compound  symmetry  theory  volume per atom [Å^3/atom]
Mo3CaP  No. 166  r2SCAN  18.7
NbSiO4  No. 4  r2SCAN  13.0
Cr3Ni3Pd  P63/mmc  r2SCAN  12.5
magnesium germanium nitride  No. 166  r2SCAN  9.4